{"formula": "TiCl3 adsorbed on Si/Ti-terminated C54-TiSi2(131) (axes a < b < c)", "xc": "rev-vdW-DF2", "closest Ti(ads)–Si(surf) contact [angstrom]": 2.59, "d_min(Ti_ads-Ti_surf) [angstrom]": 3.16, "closest Cl(ads)–Ti(surf) contact [angstrom]": 2.38, "longest titanium-chlorine bond length in the adsorbate [angstrom]": 2.38}